Simulation summary

1. Ca4IrO6 [#167], C atom occupying an O lattice site, 1 out of 24: MACE-MPA-0+D3(BJ) (machine-learned potential) energy of substitution 5.69 eV
2. Ba3O8PTi3 [#1], middle pair: HSE06 hybrid DFT calculated largest Eg near the Fermi energy 1.585 eV, calculated occupied-unoccupied gap 1.585 eV